Calculated properties

With r2SCAN+rVV10, we obtain for C16H24N6O8 (P-1) a number of electrons in occupied 2p states per N atom of 3.5 and a band center ε_2p − E_VBM of occupied N states of -5.34 eV.
Calculations on Ga1 Sn2 Sr8 (C2/m) with DFT (r2SCAN) yield a number of electrons in occupied 5p states per Sn atom of 4.4 and an occupied Sn 5p band center relative to the Fermi level of -1.66 eV.
With r2SCAN+U, we obtain for Cr1 F6 Ti1 (P-1) an absolute value of the nuclear quadrupole coupling constant of titanium of 52.5 MHz and a max. NQR freq. (Ti) of 11.2 MHz.
Calculations on Ce (Cmcm) with DFT (r2SCAN) yield an imaginary part of the interband dielectric function at 0.5 eV of 136, an imaginary part of the interband dielectric function at 0.75 eV of 95, an imaginary part of the interband dielectric function at 1 eV of 71, an imaginary part of the interband dielectric function at 1.25 eV of 56, an imaginary part of the interband dielectric function at 1.5 eV of 47 and an imaginary part of the interband dielectric function at 2 eV of 34.
Calculations on Ba1 Ga2 O6 Ti1 (C2/c) with DFT (r2SCAN) yield a hole effective mass along a* of 2.6 mₑ, a m*_h,∥c of 8.7 mₑ and a m_h* along b of 11 mₑ.
With DFT (r2SCAN), we obtain for Nb5 O9 Sr2 (P4/mmm) a CIELAB lightness L* of 65, a CIELAB a* of -7, a yellowness (b*) of 13 and a CIELAB chroma C* of 15.
With DFT (r2SCAN), we obtain for Mg2Ag5Zn5 (C2/m) a free-carrier plasma frequency of 7.14 eV, a root-mean-square Fermi velocity of 11.6 ×10⁵ m/s, an electrical resistivity times electron MFP of 11.7 ×10⁻¹⁶ Ω m², a minimum plasma frequency of 6.60 eV, a largest principal value of ω_p of 7.85 eV and a ρ_0λ along the best axis of 10.1 ×10⁻¹⁶ Ω m².
Calculations on Ba(OH)2·H2O (Pmc2_1) with r2SCAN+rVV10 yield a C11 of 111 GPa, a C12 of 36.3 GPa, a C13 of 40.1 GPa, a C22 of 57.2 GPa, a C23 of 29.8 GPa and a C33 of 44.8 GPa.
Calculations on O12 Ru1 Y6 (R-3) with DFT (r2SCAN) yield a fully spin-polarised energy range at the top of the valence band of 0.35 eV and an opposite-spin CBM relative to the overall CBM of 0.74 eV.
Calculations on C6H5BrN2O (P2_1/c) with r2SCAN+rVV10 yield a zz component of the O electric-field-gradient tensor in its principal axis system of -14.4 ×10²¹ V/m², a η of the EFG at O of 0.47, an absolute value of the nuclear quadrupole coupling constant of oxygen of 8.94 MHz, a max. NQR freq. (O) of 2.58 MHz, a zz component of the Br electric-field-gradient tensor in its principal axis system of 71.2 ×10²¹ V/m² and a η of the EFG at Br of 0.09.
With DFT (r2SCAN), we obtain for half-Heusler HfCoAs a bulk elastic modulus of 171 GPa.
With DFT (r2SCAN), we obtain for ScMoAl2 (Immm) an elastic shear modulus of 73.5 GPa, a Young modulus of 185 GPa, a Poisson's ratio σ of 0.26, a mass per unit volume of 4.86 g/cc, a bulk modulus of 129 GPa and an A^U of 1.3.